Simulation summary

monoclinic Au-Sn compound AuSn in P2₁/m, No. 11; WC; density of states within about 0.2 eV of the Fermi level: 0.406 states/eV per atom; mean Fermi velocity: 9.597 10⁵ m/s